formula, system, theory, remark, electric quadrupole coupling constant C_Q of the O-17 nucleus [MHz], asymmetry parameter of the nuclear quadrupole interaction
amorphous InGaZnO4 of low density (5.53 g/cm³), "O atom (bonded to 3 In; 3.17 Å from the defect) at an O vacancy holding one H (charge -1; as H on metal; the missing O was bonded to 2 In and 1 Zn; nearest metals Zn at 1.7 Å, In at 1.7 Å, In at 2.3 Å, Zn at 3.2 Å and In at 3.3 Å)", r2SCAN, "such values missed their lab check; a learned potential made the glass; metals trap two of the electrons, and in HSE06 such forms are almost never as stable as charge +1", 3.91, 0.79